First-principles data

ωB97X-D3(BJ) run on transition state of the gas-phase reaction Ru(cyclo[CHCHCHCHN])(EtCp) + Si(OH)3(Si(OH)3) → Ru(cyclo[CHCHCHCHN])(Si(OH)3) + Si(OH)3(cyclo[C(CH2CH3)CHCHCHCH]), singlet path, step 1 of 2; second reactant: a molecular model of an oxygen vacancy, which is an Si-Si bond; surface modeled: silica finished: Si–C distance (bond formed in the reaction) = 3.76 Å, Mayer bond order of the Si–C bond formed in the reaction = 0.00
r2SCAN+rVV10 run on isolated Cl adatom on Al(100) (remark: not checked against measurements) finished: adatom adsorption energy E_ads (gas-phase atom as zero, negative if bound) = -3.513 eV